Task: estimate the MACE-MPA-0 (machine-learned potential) result for the Ag-Al compound AgAl$_5$ (space group C2/m).
Answer: lowest zone-centre optic mode frequency (negative when imaginary) 83.63 cm⁻¹

Q: What does SevenNet-0 (machine-learned potential) give for ordered Zr$_{0.5}$Ti$_{1.5}$BS (space group P3m1)?
A: The C44 is 100.5 GPa, the isotropic Poisson ratio (VRH) is 0.314, the longitudinal sound speed in the polycrystalline material is 7.334 km s⁻¹, the polycrystalline transverse sound velocity is 3.818 km s⁻¹ and the θ$_D$ from the mean sound velocity is 527.8 K.